DFT results

| Crystal | Space group | Case | Method | Result |
|---|---|---|---|---|
| ordered Si0.25Ge0.75O2 | Immm | external pressure of 1.5 GPa | PBEsol | unit cell dimension a 5.669 Å; unit cell dimension b 6.151 Å; lattice constant c 6.172 Å; ρ_calc 5.771 g/cm^3; mean nearest-neighbor separation 1.828 Å; minimum distance from O to its nearest neighbors 1.786 Å |
| Hg3S5SeZn3 | P3m1 | biaxially strained by -2% in the (0001) plane | PBEsol | unit cell dimension a 3.887 Å; lattice constant c 20.28 Å; ρ_calc 6.491 g/cm^3; mean nearest-neighbor separation 2.387 Å; minimum distance from Se to its nearest neighbors 2.431 Å; longest Se bond length in the first coordination shell 2.609 Å |